Compound; System; Theory; Remark; D_0 [eV]
reaction ZrCl₂Br(g) → ZrClBr(g) + Cl(g); -; PBE0-D3(BJ)//ωB97X-D3(BJ); not checked against measurements; 5.20
the gas-phase dissociation LuCl2 → LuCl + Cl; -; ωB97M-V//ωB97X-D3(BJ); not checked against measurements; 4.34
dissociation of gaseous SbBr₂(NH₂) into SbBr₂ and NH₂; -; PBE0-D3(BJ)//ωB97X-D3(BJ); not checked against measurements; 2.70
gas-phase dissociation MgH(OiPr) → Mg(OiPr) + H; -; B2GP-PLYP-D3(BJ)//ωB97X-D3(BJ); not checked against measurements; 2.84
reaction BCl(OH)(g) → B(OH)(g) + Cl(g); -; r²SCAN-D4//ωB97X-D3(BJ); not checked against measurements; 3.54
the gas-phase dissociation RuCp(dmpd) → Ru(dmpd) + Cp; dmpd: 2,4-dimethylpentadienyl; B2GP-PLYP-D3(BJ)//ωB97X-D3(BJ); not checked against measurements; 5.74
gas-phase dissociation SiMe3(CH2tBu) → SiMe2(CH2tBu) + CH3; -; r²SCAN-D4//ωB97X-D3(BJ); not checked against measurements; 3.55
gas-phase dissociation BH(OEt) → B(OEt) + H; -; B2GP-PLYP-D3(BJ)//ωB97X-D3(BJ); not checked against measurements; 2.40
dissociation of gaseous PH₂(NCO) into PH₂ and NCO; -; B2GP-PLYP-D3(BJ)//ωB97X-D3(BJ); not checked against measurements; 3.63
dissociation of gaseous SiCl₂(OH) into SiCl₂ and OH; -; CCSD(T)//ωB97X-D3(BJ); not checked against measurements; 3.54
gas-phase dissociation Ru(PhEt)(chd) → Ru(PhEt) + chd; PhEt: ethylbenzene, chd: 1,3-cyclohexadiene; r²SCAN-D4//ωB97X-D3(BJ); not checked against measurements; 3.75
gas-phase dissociation SiH3(SiMe3) → SiH2(SiMe3) + H; -; B2GP-PLYP-D3(BJ)//ωB97X-D3(BJ); not checked against measurements; 3.66